DFT results

crystal	symmetry	case	theory	remark	result
rhombohedral CuIn$_{4}$Sb$_{4}$S	#160	-	PET-OMat-S (machine-learned potential)	-	frequency of the lowest Γ-point optical mode (negative values denote imaginary frequencies) -101.0 1/cm
Cu9Zn2Ge	P4/mmm	-	DFT (LDA)	-	density of states within about 0.4 eV of the Fermi energy 0.279 states/eV per atom
monoclinic Se$_{2}$S	#4	(001)-plane biaxial strain: -3.6%	MN15-L	-	direction-averaged hole mass m$_{h}$ (harmonic mean) 1.095 m0
monoclinic CrNi$_{2}$Te$_{4}$	#12	-	DFT-PBEsol	-	V/N 20 A^3/atom
monoclinic VMo$_{2}$PtTe$_{8}$	#10	-	DFT-HSE06	doubtful	theoretical electronic band gap 0.0 eV
triclinic C$_{28}$H$_{12}$F$_{4}$N$_{4}$O$_{2}$S$_{2}$	#2	at a pressure of 2 GPa	PBEsol+D3	doubtful: the gap is so narrow that the bands may be inverted	direction-averaged hole mass m$_{h}$ (harmonic mean) 1.299 m0
trigonal RbCaSbBr$_{6}$	#163	-	PET-OMat-S (machine-learned potential)	-	ΔE$_{f}$ -1.5 eV atom⁻¹
tetragonal CaCoCuSi$_{2}$	#119	-	DFT-HSE06	doubtful: a missing or small moment may come from starting with too little spin, or none	bulk elastic modulus 112 GPa
tetragonal TlLiHgTe$_{2}$	#119	-	DFT-PBEsol	-	volumetric mass density 7.775 g/cc; mean nearest-neighbour (NN) spacing 3.009 Å; lattice parameter a 4.407 Å; lattice parameter c 14.67 Å; average distance from the Tl site to its 8 nearest neighbors 3.625 Å
RhAgNiAl5	P3m1	-	LDA+SOC	-	density of states within about 0.2 eV of the Fermi energy 0.244 states/eV per atom
BeCdHgTe3	Cm	-	DFT (LDA)	-	direction-averaged hole mass m$_{h}$ (harmonic mean) 0.130 m0
NbMnCoPt	Pmmm	-	DFT-PBEsol	doubtful	MCA energy (positive for easy-axis anisotropy) -0.114 meV per atom